Simulation summary

Task: estimate the r²SCAN+rVV10//rev-vdW-DF2 result for Ti(C₆H₆) adsorbed on the N/Ti termination of TiN(100) (remark: the same calculation in rev-vdW-DF2 missed its lab check).
Answer: energy of formation from Ti(s), CH₄(g) and H₂(g) 6.91 eV

Task: estimate the optB88-vdW//rev-vdW-DF2 result for surface-bound Mo(HI)(NH)I₂ on (001)-oriented, Mo/N-terminated beta-phase Mo₂N (remark: the same calculation in rev-vdW-DF2 missed its lab check; a bond is so stretched that an adsorbate may be little more than its pieces; the program warned about an electronic state; some starts fell apart, so it may be short-lived).
Answer: formation energy w.r.t. Mo(s) + HI(g) + NH₃(g) + H₂(g) -4.87 eV

Q: What does RPBE//rev-vdW-DF2 give for cyclo[C(CHC)CHCHCHCH] adsorbed on Ru(10-11) (remark: the same calculation in rev-vdW-DF2 missed its lab check)?
A: The formation energy w.r.t. CH₄(g) + H₂(g) is 7.84 eV.

Task: estimate the HSE06 (relaxed in HSE06) result for an interstitial N2 molecule in amorphous In-Ga-Zn oxide (In:Ga:Zn = 4:2:3) (at a site beside a void where it rests at charge 0 as an N2 molecule, with N bonded to Zn at 2.42 Å, and N bonded to Zn at 2.27 Å, Fermi level at the conduction band minimum, against N2 gas) (remark: a learned potential made the glass; not checked against measurements; without dispersion; one site in one model).
Answer: formation energy of the defect in the 0 charge state 1.69 eV

Task: estimate the DD-PBE0 result for the F dopant at the O site of amorphous In-Ga-O with cation ratio In:Ga = 1:1 (at an O site originally bonded to Ga at 1.85 Å, Ga at 1.88 Å, Ga at 2.04 Å, Fermi level at the conduction band minimum, against ½F2 and ½O2) (remark: a learned potential made the glass; not checked against measurements; one site in one model).
Answer: formation energy of the defect in the -1 charge state 1.66 eV

Q: What does r²SCAN give for a single O₂ molecule in an interstitial position in amorphous 1:2 In-Zn oxide (at a site beside a void where it rests at charge 0 as a triplet O2 molecule, with O bonded to Zn at 2.17 Å, Zn at 2.43 Å, and O bonded to no metal, Fermi level at the conduction band minimum, against O2 gas) (remark: a learned potential made the glass; not checked against measurements, and a related check on crystals missed; without dispersion; one site in one model)?
A: The formation energy of the defect in the 0 charge state is 0.69 eV and the formation energy of the defect in the -1 charge state is 0.06 eV.

Q: What does RPBE//rev-vdW-DF2 give for CH₂OH/CoSi₂(111) (Si-terminated) (remark: the same calculation in rev-vdW-DF2 missed its lab check)?
A: The formation energy relative to CH₄(g), H₂O(g) and H₂(g) is 1.72 eV.

Task: estimate the r²SCAN+rVV10//rev-vdW-DF2 result for Mo(PF₂)(PF₃)₃ on the (110) surface of molybdenum (remark: the same calculation in rev-vdW-DF2 missed its lab check).
Answer: formation energy w.r.t. Mo(s) + HF(g) + PH₃(g) + H₂(g) -10.86 eV

Q: What does rev-vdW-DF2 give for SiH₂Br on Si-terminated tetragonal WSi₂(112) (remark: this method missed its lab check)?
A: The formation energy relative to SiH₄(g), HBr(g) and H₂(g) is -1.74 eV.

Q: What does rev-vdW-DF2 give for PH/Mo₅Si₃(110) (Si-terminated) (remark: this method missed its lab check; some starts fell apart, so it may be short-lived)?
A: The formation energy w.r.t. PH₃(g) + H₂(g) is -1.22 eV.

Task: estimate the HISS result for interstitial Cl in amorphous InGaZnO4 of low density (4.75 g/cm³) (at a site where it rests at charge -1 as a chloride ion, with Cl bonded to In at 2.47 Å, Zn at 2.80 Å, Fermi level at the conduction band minimum, against ½Cl2) (remark: a learned potential made the glass; not checked against measurements; one site in one model).
Answer: formation energy of the defect in the -1 charge state -2.35 eV

Q: What does DD-PBE0 give for the N dopant at the O site of amorphous In-Zn-O with cation ratio In:Zn = 1:1 (at an O site originally bonded to Zn at 1.87 Å, Zn at 1.95 Å, In at 2.03 Å, Fermi level at the conduction band minimum, against ½N2 and ½O2) (remark: a learned potential made the glass; not checked against measurements, and a related check on crystals missed; a single hole may be bound too weakly; one site in one model)?
A: The formation energy of the defect in the 0 charge state is 4.41 eV.

Q: What does RPBE//rev-vdW-DF2 give for Al(C₂H₅)F/Al₃Ti(110) (Al-terminated) (remark: the same calculation in rev-vdW-DF2 missed its lab check)?
A: The formation energy w.r.t. Al(s) + CH₄(g) + HF(g) + H₂(g) is -0.43 eV.

Q: What does DD-PBE0 give for a substitutional fluorine impurity (F_O) in amorphous In-Ga-Zn-O of composition In:Ga:Zn = 2:3:1 (at an O site originally bonded to Ga at 1.86 Å, Zn at 2.05 Å, In at 2.10 Å, In at 2.30 Å, Fermi level at the conduction band minimum, against ½F2 and ½O2) (remark: a learned potential made the glass; not checked against measurements; one site in one model)?
A: The formation energy of the defect in the +1 charge state is -0.26 eV and the formation energy of the defect in the -1 charge state is 1.22 eV.

Q: What does RPBE//rev-vdW-DF2 give for CHCCHC(ads) on HfSi(210) (Si-term., b < c < a) (remark: the same calculation in rev-vdW-DF2 missed its lab check)?
A: The formation energy w.r.t. CH₄(g) + H₂(g) is 6.43 eV.

Q: What does rev-vdW-DF2 give for CCN/NbSi₂(101̄2) (Si-terminated) (remark: this method missed its lab check; the surface itself rearranges)?
A: The formation energy relative to CH₄(g), NH₃(g) and H₂(g) is 2.96 eV.

Q: What does DD-PBE0 give for interstitial O in amorphous Ga-Zn oxide (Ga:Zn = 5:1) (at a site where it rests at charge 0 as a peroxide ion, with O bonded to Ga at 1.89 Å, and O bonded to Ga at 1.93 Å, Ga at 1.96 Å, Fermi level at the conduction band minimum, against ½O2) (remark: a learned potential made the glass; not checked against measurements, and a related check on crystals missed; a single hole may be bound too weakly; one site in one model)?
A: The formation energy of the defect in the -1 charge state is -0.34 eV.

Task: estimate the rev-vdW-DF2 result for a CCN adsorbate on γ-phase TiAl(110) with Al termination (remark: this method missed its lab check).
Answer: formation energy relative to CH₄(g), NH₃(g) and H₂(g) 2.39 eV

Q: What does r²SCAN+rVV10//rev-vdW-DF2 give for cyclo[CCCHCHCH] adsorbed on Sc/Si-terminated ScSi(010) (axes c < a < b) (remark: the same calculation in rev-vdW-DF2 missed its lab check)?
A: The formation energy w.r.t. CH₄(g) + H₂(g) is 6.02 eV.

Task: estimate the r²SCAN result for self-trapped holes (a peroxide at charge +2) in amorphous In-Ga-Zn oxide (In:Ga:Zn = 5:1:3) (mean over sites at the top of the valence band, Fermi level at the conduction band minimum, against the perfect film) (remark: a learned potential made the glass; not checked against measurements, and a related check on crystals missed).
Answer: formation energy of the defect in the +2 charge state 2.27 eV

Task: estimate the DD-PBE0 result for an interstitial N2 molecule in amorphous In-Ga oxide (In:Ga = 1:5) (at a site beside a void where it rests at charge 0 as an N2 molecule, with N bonded to no metal, and N bonded to no metal, Fermi level at the conduction band minimum, against N2 gas) (remark: a learned potential made the glass; not checked against measurements; without dispersion; one site in one model).
Answer: formation energy of the defect in the 0 charge state 1.37 eV

Task: estimate the rev-vdW-DF2 result for RhCl(CO) on Cl-precovered Rh(111) (3.0 Cl/nm²) (1.01 nm² cell) (remark: this method missed its lab check on clean surfaces).
Answer: formation energy relative to Rh(s), CH₄(g), H₂O(g), HCl(g) and H₂(g) 0.43 eV and change in adsorption energy relative to the clean surface (positive = weaker binding) 0.01 eV

Q: What does HISS give for amorphous In₂O₃ containing an O_i defect (at a site where it rests at charge 0 as a peroxide ion, with O bonded to In at 2.24 Å, In at 2.37 Å, In at 2.47 Å, and O bonded to In at 2.28 Å, In at 2.29 Å, In at 2.31 Å, Fermi level at the conduction band minimum, against ½O2) (remark: a learned potential made the glass; not checked against measurements, and a related check on crystals missed; a single hole may be bound too weakly; one site in one model)?
A: The formation energy of the defect in the -1 charge state is 0.04 eV.

Q: What does HISS give for a substitutional fluorine impurity (F_O) in amorphous In-Ga-Zn-O of composition In:Ga:Zn = 2:2:1 (at an O site originally bonded to Ga at 1.83 Å, Zn at 1.99 Å, In at 2.18 Å, Fermi level at the conduction band minimum, against ½F2 and ½O2) (remark: a learned potential made the glass; not checked against measurements; one site in one model)?
A: The formation energy of the defect in the +1 charge state is -0.94 eV and the formation energy of the defect in the -1 charge state is 0.50 eV.

Q: What does r²SCAN+rVV10//rev-vdW-DF2 give for Ir(CH2CHCH2)2(CH2CHCH) adsorbed on Ir(211) (remark: the same calculation in rev-vdW-DF2 missed its lab check; some starts fell apart, so it may be short-lived)?
A: The energy of formation from Ir(s), CH₄(g) and H₂(g) is 5.61 eV.

Task: estimate the HSE06 result for an O vacancy in the interfacial region of orthorhombic Hf₀.₅Zr₀.₅O₂(100) on amorphous SiO₂ (4.4 Å into the amorphous SiO2 from interface 1, at a site bonded to 2 Si, Fermi level at the VBM of orthorhombic Hf0.5Zr0.5O2, against O2 molecules) (remark: one site in one model; not converged with the cell's size; not checked against measurements).
Answer: formation energy, charge state +2 -2.56 eV

Task: estimate the HSE06 result for a substitutional nitrogen impurity (N_O) in amorphous In-Ga-Zn-O of composition In:Ga:Zn = 1:2:1 (at an O site originally bonded to Ga at 1.82 Å, Ga at 1.85 Å, Ga at 2.09 Å, Fermi level at the conduction band minimum, against ½N2 and ½O2) (remark: a learned potential made the glass; not checked against measurements, and a related check on crystals missed; one site in one model).
Answer: formation energy of the defect in the -1 charge state 3.45 eV

Q: What does r²SCAN+rVV10//rev-vdW-DF2 give for AlH(N(CH3)2) adsorbed on Al-terminated RuAl(100) (remark: the same calculation in rev-vdW-DF2 missed its lab check)?
A: The formation energy w.r.t. Al(s) + CH₄(g) + NH₃(g) + H₂(g) is 0.68 eV.

Q: What does r²SCAN+rVV10//rev-vdW-DF2 give for CH₃C(CH₃)NC(CH₃)NC(CH₂)CH₂ on the (111) surface of copper (remark: the same calculation in rev-vdW-DF2 missed its lab check)?
A: The formation energy relative to CH₄(g), NH₃(g) and H₂(g) is 9.09 eV.

Task: estimate the r²SCAN+rVV10//rev-vdW-DF2 result for atomic Al adsorbed on Al/Ni-terminated NiAl(110) precovered with 12.8 Al per nm² (0.94 nm² cell) (remark: the same calculation in rev-vdW-DF2 missed its lab check on clean surfaces).
Answer: formation energy relative to the Al bulk phase 0.19 eV and change in adsorption energy relative to the clean surface (positive = weaker binding) -0.08 eV

Q: What does r²SCAN+rVV10//rev-vdW-DF2 give for SiI2N(C(CH3)(NCH(CH3)2))(CH(CH3)2) adsorbed on Ni-terminated δ-Ni2Si(100) (axes b < a < c) (remark: the same calculation in rev-vdW-DF2 missed its lab check)?
A: The E_form relative to CH₄, NH₃, SiH₄, HI and H₂ gases is 2.70 eV.

Task: estimate the rev-vdW-DF2 result for Ni(cyclo[CCHCHCHCH])(CH2CHCH2) adsorbed on Ni/Si-terminated NiSi(111) (remark: this method missed its lab check).
Answer: energy of formation from Ni(s), CH₄(g) and H₂(g) 7.15 eV